DFT results

r²SCAN+rVV10 gives the noncentrosymmetric orthorhombic Pca2₁ polymorph of HfO2 ((011) film, ε_biax = +3%, homogeneous ferroelectric switching, layer-swapping path (polar to spacer, spacer to polar)) a mean anion shift relative to the cation sublattice of 0.496 Å and a path-averaged Z* per anion of -1.89 e.